GaInAuTi in Pmmm, No. 47
functional: LDA
remark: doubtful: it includes the strain energy of another functional's geometry
energy of mixing from TiAuIn2 and TiAuGa2 in the P4/mmm structure: 26.13 meV/atom